Calculated properties

* ZnInGaO4 (space group R3m), interstitial Fe: r2SCAN with HSE06 band edges (remark: a lower state may be missing; the guest may have taken a host atom's site; a further charge may be stable) highest thermodynamically stable charge state 3 e
* the Σ19 (331)[1-10] symmetric tilt grain boundary in CsCl-type NiAl: r2SCAN (remark: a lower structure may exist) radius of the largest interstitial hole, to the nearest nucleus 1.99 Å
* [In(C3H5O3)(H2O)4]2+ in water, octahedral, singlet, ligand bound by 1 alcohol OH and 1 carboxyl O, protonated at coordinated alcohol O; ligand, in any protonation state: L-lactate: ωB97M-V/SMD//B3LYP-D4 with 12 explicit outer waters total outer-water charge (IAO) 0.77 e
* 4H-silicon carbide, (B(C) + V(C)) complex, 4H polytype, charge 0, spin 1/2, on the quasi-cubic site of C and the quasi-cubic site of C, about C1 symmetry, nucleus: Si with 2 C at 1.87 Å and 1 B at 1.92 Å, 3.23 Å from the atom with the most spin: PBEsol on HSE06 geometries (remark: the isotropic part lacks core polarization) Fermi-contact hyperfine coupling a for silicon-29 -88.5 MHz, anisotropic HF interaction constant b for ²⁹Si (defined by A∥ = a + 2b) -9.16 MHz
* CNC on Ni(111): rev-vdW-DF2 net adsorbate charge (Bader partitioning of the electron density) -0.84 e, ΔΦ upon adsorption (1 adsorbate per 0.85 nm²) 0.17 eV, wavenumber of the stiffest harmonic adsorbate mode 1147 cm⁻¹
* gas-phase ion-pair formation e⁻ + CH2Ph → C7H6⁺ (SMILES [CH]c1ccccc1) + H⁻ + e⁻, parent molecule: benzyl radical: r2SCAN-D4//ωB97X-D3(BJ) (remark: not checked against measurements) thermochemical onset at 0 K 11.38 eV
* Pbcn Hf0.5Zr0.5O2 (010) slab in vacuum (5 cation layers), indices in the a, b, c = 4.9, 5.7, 5.2 Å setting, Hf/Zr alternating plane by plane, adsorbate-free: PBEsol on r2SCAN+rVV10 geometries (remark: not checked against measurements) surface energy per unit area (mean of both faces) 1.30 J m⁻², E − E(bulk monoclinic P21/c) 564.2 meV per cation, ΔE_bulk of the parent phase relative to the m-phase (P21/c) 146.2 meV per cation, magnitude of the vacuum-level offset between the two faces 0.21 eV
* single C atom adsorbed on clean AlN(10-10): r2SCAN+rVV10 (remark: this method missed its lab check on barriers) minimum activation energy for surface diffusion by hopping 2.279 eV, hopping barrier in the direction with the second-lowest diffusion barrier 2.707 eV
* B19 MoPt: LAK (remark: not checked against measurements) G/A (ballistic) across (001) 0.402 ×10¹⁵ S/m², G/A (ballistic) across (100) 0.693 ×10¹⁵ S/m², G/A (ballistic) across (010) 0.802 ×10¹⁵ S/m², G/A (ballistic) across (110) 0.847 ×10¹⁵ S/m², G/A (ballistic) across (101) 0.606 ×10¹⁵ S/m², G/A (ballistic) across (011) 0.756 ×10¹⁵ S/m²
* Hf/C co-substituted zinc-blende AlN with cation-site Hf and anion-site C fractions of 8.33% and 8.33% respectively, stress-free, Al44Hf4C4N44 SQS supercell, one configuration: r2SCAN+rVV10 average Bader charge per Al atom 2.48 e, average Bader charge per Hf atom 2.15 e, average Bader charge per N atom -2.45 e, average Bader charge per C atom -2.55 e
* Si0.5Ge0.5(100) (2×1) reconstruction with one H on each atom of the dimers, etch step (*Ge)2(*SiH)GeH + HF(g) → (*Ge)2GeHF + *SiH2 (HF breaking the Ge-Si dimer bond), 1.22 nm² surface cell: HSE06-D3(BJ)//r2SCAN+rVV10 (remark: not checked against measurements; one random arrangement of the alloy) adsorption energy of the unreacted molecule (negative = exothermic) -0.14 eV, reaction energy relative to the separated reactants -0.35 eV
* the aqueous cleavage of the Ga-N bond of [Ga(OH)3-NH2]⁻ (a cluster model of GaN in an alkali) by H2O2 (keeping its O-O bond), 3 further explicit waters, etchant at 1 mol/L, a path on which the metal first binds the new group: B3LYP-D4/C-PCM (remark: this method missed its lab check; the metal has fewer neighbors than in many solids, so may react far more easily than its film; the metal may hold too few waters; ωB97M-V's barriers on metals are below measured ones) ΔG at 25 °C from the lower to the upper of the two points defining the ωB97M-V barrier 21.7 kJ/mol
* phosphosilicate glass (PSG) with P:Si = 1:8 (Si32P4O74 model), one H2 molecule, transition state for passage through the bottleneck of one cell (ring of 7 Si, 1 P and 8 O), centred 2.16 Å from the nearest atom of the undeformed glass, tightest contact H to O at 2.18 Å: r2SCAN+rVV10 (remark: the glass is a bond-switching model) highest harmonic frequency from the guest-only partial Hessian 4410 cm⁻¹, guest harm. vib. freq. (2nd highest, glass fixed) 700 cm⁻¹, guest harm. vib. freq. (3rd highest, glass fixed) 550 cm⁻¹, ω_harm of the guest (4th highest mode, fixed host) 360 cm⁻¹, ω_harm of the guest (5th highest mode, fixed host) 330 cm⁻¹
* Si dangling bond back-bonded to three O atoms near the interface of SiO2 on Si0.75Ge0.25(001) strained to Si, 3.6 Å into the amorphous SiO2 from interface 2, total charge 0, reaction: Si-H + HCl → Si-Cl + H2: r2SCAN (remark: one path at one site in one model; not checked against measurements) E(initial) w.r.t. isolated passivated site (q = 0) + gas-phase HCl -0.07 eV, ΔETS relative to a lone neutral passivated DB and HCl gas 1.49 eV, energy of the final state with respect to the neutral passivated site alone and a free HCl molecule -0.58 eV, reaction energy from isolated reactants to isolated products -0.87 eV
* the reaction CHCHCHCHC* + O* → CCHCHCHC* + OH* on Ru(10-15): RPBE//rev-vdW-DF2 barrier height from the separately adsorbed reactants 1.51 eV
* gaseous ZnH(OSiMe3), name: hydrido(trimethylsiloxo)zinc: ωB97M-V//ωB97X-D3(BJ) (remark: not checked against measurements) ionisation energy (vertical) 9.73 eV, AIE 8.86 eV, adiabatic electron affinity EA_ad 0.01 eV, anion vertical detachment energy 1.23 eV
* zinc blende AlN with Zn on 4.17% of the cation sites and V on 2.08% of the cation sites, stress-free, one quasi-random Al45Zn2VN48 cell: LDA (remark: not checked against measurements) a 4.352 Å
* tetragonal Zr2Sb (space group I4/mmm), at the r2SCAN equilibrium geometry: r2SCAN + Boltzmann transport with a constant relaxation time (remark: this method missed its lab check on Hall coefficients for a constant mean free path; so anisotropic that a polycrystal's value can lie far from the mean) ordinary Hall coefficient R0 at 295 K in a weak field parallel to a (negative for electron-like carriers) 8.46 ×10⁻¹⁰ m³/C, low-field ordinary Hall coeff. (295 K, B ∥ c, n-type negative) 0.474 ×10⁻¹⁰ m³/C, directional mean of the ordinary Hall coefficient for ωcτ ≪ 1 at 295 K (RH < 0 for electrons) 5.80 ×10⁻¹⁰ m³/C
* 5-layer stack of BN in Ab Ca Bc Ca Ab stacking, site order: bottom to top, uppercase = anion: r2SCAN+rVV10 (remark: not checked against measurements) energy of the top of the valence band measured from the vacuum level on the upper side, at 0.98 of the distance from Γ to K -5.899 eV, VBM weight on layer 1 from the bottom 0.00 %, VBM weight on layer 2 from the bottom 3 %, VBM weight on layer 3 from the bottom 94 %, VBM weight on layer 4 from the bottom 3 %, VBM weight on layer 5 from the bottom 0.00 %
* alpha-Al2O3 (space group R-3c), Br on O's site, charge +1, no free-carrier scattering, 1e20 defects/cm³, 300 K, relaxation-time approximation: PBEsol (partly with r2SCAN force constants) + T-matrix and Boltzmann transport (remark: the same calculation in r2SCAN missed its lab check on dopants that give free carriers; the defect's scattering is probably a little low) frequency at which the cumulative κL reaches 50% of its total 4.3 THz, MFP at the 50% point of the phonon thermal conductivity accumulation function 42 nm
* gas-phase dissociative ionization e⁻ + Rh(hfac)(cod) → Rh(hfac)⁺ + cod + 2 e⁻, cod: 1,5-cyclooctadiene, hfac: hexafluoroacetylacetonato: r2SCAN-D4//ωB97X-D3(BJ) (remark: not checked against measurements) thermochemical onset at 0 K 12.04 eV
* decomposition of adsorbed Rh(PF3)2 to adsorbed Rh(PF3) and adsorbed PF3 on the Rh(211) surface: r2SCAN+rVV10//rev-vdW-DF2 (remark: this method puts whole depositions too far uphill; the slab's lower magnetic state isn't used) surface reaction energy ΔE, each adsorbate in its own cell -0.10 eV
* TiSi2 (space group Fddd), C54 structure, axes b < a < c, in shear on (001) along [010], other stresses relaxed: r2SCAN relative volume change at 1.4% shear strain 0.0 %, relative volume change at 3.5% shear strain 0.0 %, relative volume change at 7% shear strain 0.0 %, relative volume change at 10.5% shear strain 0.1 %, relative volume change at 14% shear strain 0.2 %, relative volume change at 17.5% shear strain 0.5 %
* a 6-atom Ti cluster on bare β-Mo2N(001), unreacted with the surface: r2SCAN+rVV10 (remark: this method missed its lab check; rests on an intact structure that is metastable against reacting with the surface; the slab's magnetism may be an artefact) energy of the heaped or upright form less the flat-lying form 1.13 eV